Computed values

compound & space group & theory & result \\
\hline
CuMo2O7 & P2/c & r2SCAN+U & average atomic basin volume of copper from Bader analysis 9.9 Å3; average atomic basin volume of molybdenum from Bader analysis 10.6 Å3; average atomic basin volume of oxygen from Bader analysis 16.8 Å3 \\
CuPdBr4 & C2/m & r2SCAN+U+rVV10 & average atomic basin volume of copper from Bader analysis 12.7 Å3; average atomic basin volume of palladium from Bader analysis 18.5 Å3; average atomic basin volume of bromine from Bader analysis 31.8 Å3 \\